* TaRuCoGa in P-42m: GGA-PBEsol density of states within about 0.4 eV of the Fermi energy 0.520 states/eV per atom, spin polarization near the Fermi level 19.92 %, highest spin magnetic moment among all atomic sites 0.913 μB, energy relative to the F-43m ordering -21.91 meV atom⁻¹
* Mn2FeCo4Ni5 in Pmm2, (001) biaxial strain, ε = +3%: r²SCAN density of states within about 0.4 eV of the Fermi energy 0.793 states/eV per atom, spin polarization near the Fermi level -50.33 %, highest spin magnetic moment among all atomic sites 3.473 μB
* Au6Pt5 in Immm: AM05 density of states within about 0.4 eV of the Fermi energy 0.799 states/eV per atom
* Cu4Co8Sn3Si in R-3m, under an applied pressure of 4 GPa: GGA-PBEsol (remark: doubtful: the average over energy may be far from the value at the Fermi level itself, and can even change the other way) density of states within about 0.4 eV of the Fermi energy 1.048 states/eV per atom
* SrMg2Ir4Si4 in I-42m, under an applied pressure of 2.5 GPa: GGA-PBEsol density of states within about 0.4 eV of the Fermi energy 0.380 states/eV per atom
* Cu2GaBSe4 in Ama2, in the unit cell of Cu2InBSe4: DFT-LDA density of states within about 0.4 eV of the Fermi energy 0.151 states/eV per atom
* MgNi2Ga in P42/mmc: optB86b-vdW density of states within about 0.4 eV of the Fermi energy 0.528 states/eV per atom
* Fe3Co4Si in I41/amd: GGA-PBEsol density of states within about 0.4 eV of the Fermi energy 0.877 states/eV per atom, spin polarization near the Fermi level -53.30 %, highest spin magnetic moment among all atomic sites 2.715 μB, energy relative to the P4/mmm ordering 0.107 meV atom⁻¹
* Sc3Ag3VTe8 in R-3m: r²SCAN density of states within about 0.4 eV of the Fermi energy 0.334 states/eV per atom, spin polarization near the Fermi level 38.99 %, highest spin magnetic moment among all atomic sites 1.871 μB
* TaMoRh2 in P4/mmm, under an applied pressure of 2.5 GPa: GGA-PBEsol density of states within about 0.4 eV of the Fermi energy 0.702 states/eV per atom
* Rh4Ni3PtGe4 in P-43m, under an applied pressure of 12 GPa: r2SCAN+SOC density of states within about 0.4 eV of the Fermi energy 0.406 states/eV per atom
* La3Cu in Pnma, (001) biaxial strain, ε = +1.5%: r²SCAN density of states within about 0.4 eV of the Fermi energy 1.212 states/eV per atom, strain energy 2.233 meV atom⁻¹, mean biaxial stress (tension positive) 0.782 GPa
* NbC in P63/mmc: TPSS density of states within about 0.4 eV of the Fermi energy 0.386 states/eV per atom
* TiMo2 in P63/mmc: GGA-PBEsol density of states within about 0.4 eV of the Fermi energy 0.776 states/eV per atom, G_H 63.50 GPa, aggregate Young's modulus Y (VRH) 172.9 GPa, C11 319.3 GPa, C12 159.4 GPa, C13 154.3 GPa
* Ti6C5S in C2/m: HSE density of states within about 0.4 eV of the Fermi energy 0.219 states/eV per atom
* Pb5SnSe4Te2 in Pm: BLYP density of states within about 0.4 eV of the Fermi energy 0.249 states/eV per atom
* NbCoGe in Pnma: r²SCAN density of states within about 0.4 eV of the Fermi energy 0.536 states/eV per atom
* ordered Ta0.25Nb0.75Ni2 in P3m1, (10-10) biaxial strain, ε = +0.5%: GGA-PBEsol density of states within about 0.4 eV of the Fermi energy 1.317 states/eV per atom, strain energy 0.703 meV atom⁻¹, mean biaxial stress (tension positive) 1.968 GPa
* Ca3Mn2N4 in C2/m, FM: WC density of states within about 0.4 eV of the Fermi energy 0.512 states/eV per atom, spin polarization near the Fermi level 0.65 %, highest spin magnetic moment among all atomic sites 0.509 μB
* Sc3P2Bi in P63/mmc, -4.5% axial strain in the [0001] direction: GGA-PBEsol (remark: doubtful: the average over energy may be far from the value at the Fermi level itself, and can even change the other way) density of states within about 0.4 eV of the Fermi energy 0.388 states/eV per atom
* HfMoSi in Pnma: r²SCAN density of states within about 0.4 eV of the Fermi energy 0.410 states/eV per atom
* Pb5Si10C in P3m1, on the lattice of Sn5Si10C: HSE density of states within about 0.4 eV of the Fermi energy 0.199 states/eV per atom
* Rh3Co13 in Cmm2, (010)-plane biaxial strain: +2%, cell clamped out of plane: GGA-PBEsol density of states within about 0.4 eV of the Fermi energy 1.152 states/eV per atom, spin polarization near the Fermi level -30.50 %, highest spin magnetic moment among all atomic sites 1.693 μB, mean biaxial stress (tension positive) 10.43 GPa
* Ta5WSi8 in Amm2: AM05 density of states within about 0.4 eV of the Fermi energy 0.395 states/eV per atom
* MoWCoNi2Si4 in C2, C2-ordered, unlike-pair fraction 0%: r2SCAN+rVV10 density of states within about 0.4 eV of the Fermi energy 0.461 states/eV per atom, energy relative to the Cm ordering -0.717 meV atom⁻¹
* Ta2MoPd9 in P4/mmm, +1.2% biaxial strain in the (001) plane: r²SCAN density of states within about 0.4 eV of the Fermi energy 0.669 states/eV per atom, spin polarization near the Fermi level 39.22 %, highest spin magnetic moment among all atomic sites 2.625 μB
* Ta2MoSi2C5 in P3m1, P3m1-ordered, unlike-pair fraction 36%: r²SCAN density of states within about 0.4 eV of the Fermi energy 0.387 states/eV per atom, relative energy taking the P3m1 atomic ordering with 43% unlike-species pairs as zero -36.26 meV atom⁻¹
* NbPt3Se6Te2 in P3m1: DFT-LDA density of states within about 0.4 eV of the Fermi energy 0.428 states/eV per atom
* NbZrN2 in C2/m: DFT-LDA density of states within about 0.4 eV of the Fermi energy 0.381 states/eV per atom
* Ni4Au2CuAgPb8 in C2/m, under an applied pressure of 3 GPa: optB88-vdW density of states within about 0.4 eV of the Fermi energy 0.518 states/eV per atom
* HfTaMn2 in P4/mmm: r²SCAN density of states within about 0.4 eV of the Fermi energy 0.731 states/eV per atom, spin polarization near the Fermi level -43.99 %, highest spin magnetic moment among all atomic sites 0.466 μB
* PtNi4 in I4/mmm, no spin: DFT-LDA density of states within about 0.4 eV of the Fermi energy 2.066 states/eV per atom, total energy relative to the FM-initialised calculation 20.68 meV per Ni atom